{"formula": "CoNi", "sg": "Pnma", "case": "(001) surface, 9.9 Å film", "xc": "HSE06", "computed energy band gap [eV]": 0.0}
{"formula": "rhombohedral RbMg4Sb3", "sg": "R-3m", "case": "neutral rubidium self-interstitial, 32-atom simulation cell, with respect to the elemental phases", "xc": "HSE06", "remark": "doubtful: it includes the strain energy of another functional's geometry", "formation energy E_f [eV]": 1.9}
{"formula": "monoclinic K2IrO4", "sg": "C2/m", "case": "neutral vacancy on the iridium sublattice, 28-atom simulation cell, with respect to the elemental phases", "xc": "OFR2", "remark": "doubtful: it includes the strain energy of another functional's geometry", "formation energy E_f [eV]": 7.3}
{"formula": "monoclinic Sr6SSe3Te2", "sg": "C2/m", "xc": "HSE06", "V/N [Å³ per atom]": 32}
{"formula": "tetragonal TaCo4Al3(100) surface", "sg": "I4/mmm", "case": "4.1 Å thick film", "xc": "HSE12", "density of states N(E) averaged over approximately EF ± 0.2 eV [states/eV per atom]": 0.181, "spin polarisation near the Fermi level [%]": 14.29, "largest atomic spin magnetic moment [μB]": 1.731}
{"formula": "rhombohedral LaYPS(11-20) surface", "sg": "R3m", "case": "10.1 Å thick film", "xc": "HSE06", "computed energy band gap [eV]": 0.0}
{"formula": "tetragonal BaCuBi(110) surface", "sg": "I4_1md", "case": "8.3 Å thick film", "xc": "HISS", "computed direct band gap [eV]": 0.982}
{"formula": "tetragonal U2Ir2Sn", "sg": "P4/mbm", "xc": "HSE06", "remark": "doubtful: it includes the strain energy of another functional's geometry", "heat of formation [eV per atom]": -0.9}
{"formula": "cubic Ta3NbRh12", "sg": "Im-3m", "xc": "r2SCAN", "mass per unit volume [g/cm3]": 13.40, "mean nearest-neighbour (NN) spacing [Å]": 2.736, "unit-cell parameter a [Å]": 7.739, "average distance from Ta to its 12 nearest neighbors [Å]": 2.736, "average distance from Nb to its 12 nearest neighbors [Å]": 2.736}
{"formula": "monoclinic ScGa2AlO6(001) surface", "sg": "C2/c", "case": "10.3 Å thick film", "xc": "HSE06", "mean nearest-neighbour (NN) spacing [Å]": 1.827, "extent of the slab's atomic coordinates along the surface normal [Å]": 9.404, "minimum interatomic distance [Å]": 1.739}
{"formula": "tetragonal BaCaNi2Si2", "sg": "P4mm", "case": "gold atom occupying a nickel lattice site, substituted fraction x = 1/8", "xc": "r2SCAN", "density of states N(E) averaged over approximately EF ± 0.4 eV [states/eV per atom]": 0.645}
{"formula": "trigonal BiGaTeO6(11-20) surface", "sg": "P312", "case": "7.8 Å thick film", "xc": "r2SCAN", "surface energy [J/m^2]": 1.2}
{"formula": "monoclinic ZrPtSSe3", "sg": "Cm", "xc": "rVV10", "remark": "doubtful: the gap is so narrow that the bands may be crossed or inverted", "computed energy band gap [eV]": 0.1}
{"formula": "tetragonal BaSe2S(100) surface", "sg": "P-42_1m", "case": "3.5 Å thick film", "xc": "r2SCAN", "surface energy [J/m^2]": 0.5}
{"formula": "Ti6C3O2", "sg": "C2/m", "case": "(110) surface, 4.3 Å film", "xc": "AM05", "remark": "doubtful: it includes the strain energy of another functional's geometry", "surface energy [J/m^2]": 3.0}
{"formula": "stannite Cu2CdSnS4", "sg": "I-42m", "case": "germanium atom occupying a cadmium lattice site, substituted fraction x = 1/4", "xc": "r2SCAN", "substitution energy E_sub [eV]": 2.0}
{"formula": "SnZnSeTe", "case": "neutral vacancy on the zinc sublattice in a sheet, 36-atom simulation cell", "xc": "SOGGA", "remark": "doubtful", "E_vac − EF [eV]": 5.8}
{"formula": "tetragonal Cu2AlBS4(100) surface", "sg": "I-4", "case": "12.7 Å thick film", "xc": "MS1", "remark": "doubtful: the cells may differ in a second way, such as a distortion that only some of them made, so their differences needn't come from the stated change", "computed energy band gap [eV]": 1.2}
{"formula": "triclinic Sn4Ge4Se7S5", "sg": "P1", "xc": "r²SCAN+rVV10", "CBM effective mass [mₑ]": 0.99}
{"formula": "Cu3ZnTe4", "sg": "P-43m", "case": "neutral O interstitial, 32-atom cell, from the pure elements", "xc": "r2SCAN", "remark": "doubtful", "formation energy E_f [eV]": -0.6}
{"formula": "tetragonal NaAgIn2Te4(100) surface", "sg": "I-42m", "case": "9.6 Å thick film", "xc": "PBEsol+D3(BJ)", "conduction band minimum below the vacuum level [eV]": 4.0}
{"formula": "rhombohedral CsCdN3O6", "sg": "R3", "case": "neutral hydrogen interstitial, 33-atom simulation cell, with respect to the elemental phases", "xc": "PET-OMat-S (machine-learned potential)", "formation energy E_f [eV]": 0.5}
{"formula": "orthorhombic HfIrAl2", "sg": "Cmcm", "xc": "PBEsol", "elastic Debye temperature θD [K]": 325.9}
{"formula": "CoNi3Al2", "sg": "P4mm", "case": "neutral Ni vacancy (site 2 of 3), 24-atom cell, from the pure elements", "xc": "PBEsol", "formation energy E_f [eV]": 1.1}